Calculated properties

Formula	Space group	Method	Result
Sc6C2SeS3	C2/m	r²SCAN	volume per atom 16.6 Å^3/atom
Ca$_3$Zn$_4$Ga$_4$	Immm, No. 71	r²SCAN	L* value 82; redness (a*) 0.00; colour coordinate b* 20; C*$_{ab}$ 20
itsiite (Ba$_2$CaSi$_4$B$_2$O$_{14}$)	-	r²SCAN	rigidity modulus 47.5 GPa; Young's modulus 122 GPa; Poisson coefficient 0.28; ρ 3.62 g/cm3; B 93.3 GPa; Ranganathan–Ostoja-Starzewski anisotropy index 0.06
Ta$_4$CTe$_8$	Pbam, No. 55	r2SCAN+rVV10	nearest-neighbour bond length d(Ta–C) 2.14 angstrom; nearest-neighbour bond length d(Ta–Te) 2.73 angstrom; minimum Te–Te interatomic distance 2.80 angstrom